Computed values

1. Au<sub>5</sub>InGe (P4/mmm): r2SCAN meta-GGA PDOS(E<sub>F</sub>) of gold 5d orbitals per eV per atom of Au 0.10, PDOS(E<sub>F</sub>) of indium 5s orbitals per eV per atom of In 0.18, PDOS(E<sub>F</sub>) of indium 5p orbitals per eV per atom of In 0.43, PDOS(E<sub>F</sub>) of germanium 4s orbitals per eV per atom of Ge 0.13, PDOS(E<sub>F</sub>) of germanium 4p orbitals per eV per atom of Ge 0.37
2. Sr<sub>8</sub>Pd<sub>5</sub>Au (I-4): r2SCAN meta-GGA PDOS(E<sub>F</sub>) of strontium 4d orbitals per eV per atom of Sr 0.42, PDOS(E<sub>F</sub>) of palladium 4d orbitals per eV per atom of Pd 0.052, PDOS(E<sub>F</sub>) of gold 5d orbitals per eV per atom of Au 0.022
3. Ba<sub>2</sub>Rh<sub>3</sub>IrO<sub>12</sub> (R3m): r2SCAN meta-GGA PDOS(E<sub>F</sub>) of barium 5d orbitals per eV per atom of Ba 0.056, PDOS(E<sub>F</sub>) of rhodium 4d orbitals per eV per atom of Rh 0.79, PDOS(E<sub>F</sub>) of iridium 5d orbitals per eV per atom of Ir 1.26, PDOS(E<sub>F</sub>) of oxygen 2p orbitals per eV per atom of O 0.31
4. MgIrCl<sub>6</sub> (C2): r²SCAN+rVV10 PDOS(E<sub>F</sub>) of iridium 5d orbitals per eV per atom of Ir 2.60, PDOS(E<sub>F</sub>) of chlorine 3p orbitals per eV per atom of Cl 0.37
5. Ta3S4 (P63/m): r2SCAN meta-GGA PDOS(E<sub>F</sub>) of tantalum 5d orbitals per eV per atom of Ta 0.80, PDOS(E<sub>F</sub>) of sulfur 3p orbitals per eV per atom of S 0.14
6. Mg<sub>4</sub>In<sub>5</sub>Al (P4/mmm): r2SCAN meta-GGA PDOS(E<sub>F</sub>) of indium 5s orbitals per eV per atom of In 0.10, PDOS(E<sub>F</sub>) of indium 5p orbitals per eV per atom of In 0.41, PDOS(E<sub>F</sub>) of aluminum 3p orbitals per eV per atom of Al 0.26
7. Pt<sub>13</sub>In<sub>9</sub> (C2/m): r2SCAN meta-GGA PDOS(E<sub>F</sub>) of platinum 5d orbitals per eV per atom of Pt 0.27, PDOS(E<sub>F</sub>) of indium 5s orbitals per eV per atom of In 0.052, PDOS(E<sub>F</sub>) of indium 5p orbitals per eV per atom of In 0.27
8. ErCo₃Ga₂ (P6/mmm): r2SCAN meta-GGA PDOS(E<sub>F</sub>) of erbium 5d orbitals per eV per atom of Er 0.34, PDOS(E<sub>F</sub>) of cobalt 3d orbitals per eV per atom of Co 0.69, PDOS(E<sub>F</sub>) of gallium 4s orbitals per eV per atom of Ga 0.019, PDOS(E<sub>F</sub>) of gallium 4p orbitals per eV per atom of Ga 0.23
9. CoAsTe (Pmn2<sub>1</sub>): r2SCAN meta-GGA PDOS(E<sub>F</sub>) of cobalt 3d orbitals per eV per atom of Co 0.25, PDOS(E<sub>F</sub>) of arsenic 4s orbitals per eV per atom of As 0.021, PDOS(E<sub>F</sub>) of arsenic 4p orbitals per eV per atom of As 0.079, PDOS(E<sub>F</sub>) of tellurium 5s orbitals per eV per atom of Te 0.019, PDOS(E<sub>F</sub>) of tellurium 5p orbitals per eV per atom of Te 0.095
10. TaVW<sub>2</sub> (Fm-3m): r2SCAN meta-GGA PDOS(E<sub>F</sub>) of tantalum 5d orbitals per eV per atom of Ta 0.56, PDOS(E<sub>F</sub>) of vanadium 3d orbitals per eV per atom of V 0.82, PDOS(E<sub>F</sub>) of tungsten 5d orbitals per eV per atom of W 0.69
11. FeNiPd (I4mm): r2SCAN meta-GGA PDOS(E<sub>F</sub>) of iron 3d orbitals per eV per atom of Fe 0.76, PDOS(E<sub>F</sub>) of nickel 3d orbitals per eV per atom of Ni 0.56, PDOS(E<sub>F</sub>) of palladium 4d orbitals per eV per atom of Pd 0.27
12. LaCu<sub>2</sub>Ga<sub>2</sub> (I4/mmm): r2SCAN meta-GGA PDOS(E<sub>F</sub>) of lanthanum 5d orbitals per eV per atom of La 0.95, PDOS(E<sub>F</sub>) of lanthanum 4f orbitals per eV per atom of La 0.086, PDOS(E<sub>F</sub>) of copper 3d orbitals per eV per atom of Cu 0.15, PDOS(E<sub>F</sub>) of gallium 4s orbitals per eV per atom of Ga 0.046, PDOS(E<sub>F</sub>) of gallium 4p orbitals per eV per atom of Ga 0.52